## ordered Ba$_3$Sb$_{0.5}$P$_{1.5}$ [P2$_1$/m, #11], T = 300 K
r2SCAN+rVV10 results
phonon thermal conductivity (κ$_{ph}$): 1.1 W/m·K
monoisotopic lattice thermal conductivity: 1.1 W/m·K
lattice thermal conductivity at a crystallite size of 100 nm: 0.86 W/m·K
lattice contribution to the thermal diffusivity: 1.1 mm²/s
constant-volume heat capacity: 1.01 MJ/(m³ K)
heat-capacity-weighted anharmonic linewidth-to-frequency ratio in percent: 2.8

## Tb3NS3 [Pnma], at 300 K
r²SCAN results
lattice thermal conductivity (κ$_l$) along [100]: 2.0 W/m·K
lattice thermal conductivity κ$_l$ in the b direction: 4.5 W/m·K
κ$_{lat}$ (c axis): 1.3 W/m·K

## GaPSeS$_3$ [P1, #1], T = 300 K
r²SCAN results
phonon thermal conductivity (κ$_{ph}$): 5.7 W/m·K
monoisotopic lattice thermal conductivity: 5.8 W/m·K
lattice thermal conductivity at a crystallite size of 100 nm: 3.5 W/m·K
lattice contribution to the thermal diffusivity: 3.8 mm²/s
constant-volume heat capacity: 1.50 MJ/(m³ K)
heat-capacity-weighted anharmonic linewidth-to-frequency ratio in percent: 0.92

## 15R-zinc sulphide [R3m, #160], T = 300 K
r²SCAN results
phonon thermal conductivity (κ$_{ph}$): 33 W/m·K
monoisotopic lattice thermal conductivity: 36 W/m·K
lattice thermal conductivity at a crystallite size of 100 nm: 9.9 W/m·K
lattice contribution to the thermal diffusivity: 17 mm²/s
constant-volume heat capacity: 1.91 MJ/(m³ K)
heat-capacity-weighted anharmonic linewidth-to-frequency ratio in percent: 1.8
experiment: ZnS (cubic, F-43m): thermal conductivity 0.27 W/(cm K) (300 K)

## SnBaTe$_2$ [P2$_1$/c, #14], T = 300 K
r2SCAN+rVV10 results
phonon thermal conductivity (κ$_{ph}$): 0.95 W/m·K
monoisotopic lattice thermal conductivity: 0.96 W/m·K
lattice thermal conductivity at a crystallite size of 100 nm: 0.85 W/m·K
lattice contribution to the thermal diffusivity: 0.87 mm²/s
constant-volume heat capacity: 1.09 MJ/(m³ K)
heat-capacity-weighted anharmonic linewidth-to-frequency ratio in percent: 2.2

## CsTmSiS4 [P2_12_12_1, orthorhombic], temp. 600 K
r2SCAN+rVV10 results
phonon thermal conductivity (κ$_{ph}$): 0.57 W/m·K
monoisotopic lattice thermal conductivity: 0.57 W/m·K
lattice thermal conductivity at a crystallite size of 100 nm: 0.53 W/m·K
lattice contribution to the thermal diffusivity: 0.37 mm²/s
constant-volume heat capacity: 1.54 MJ/(m³ K)
heat-capacity-weighted anharmonic linewidth-to-frequency ratio in percent: 4.9

## CuYTe$_2$ [P3m1, #156], T = 300 K
r2SCAN+rVV10 results
phonon thermal conductivity (κ$_{ph}$): 4.2 W/m·K
monoisotopic lattice thermal conductivity: 4.2 W/m·K
lattice thermal conductivity at a crystallite size of 100 nm: 2.5 W/m·K
lattice contribution to the thermal diffusivity: 2.9 mm²/s
constant-volume heat capacity: 1.45 MJ/(m³ K)
heat-capacity-weighted anharmonic linewidth-to-frequency ratio in percent: 1.8

## calcium orthostannate [Pbam, #55], T = 600 K
r²SCAN results
phonon thermal conductivity (κ$_{ph}$): 5.5 W/m·K
monoisotopic lattice thermal conductivity: 5.5 W/m·K
lattice thermal conductivity at a crystallite size of 100 nm: 4.2 W/m·K
lattice contribution to the thermal diffusivity: 1.8 mm²/s
constant-volume heat capacity: 2.99 MJ/(m³ K)
heat-capacity-weighted anharmonic linewidth-to-frequency ratio in percent: 3.2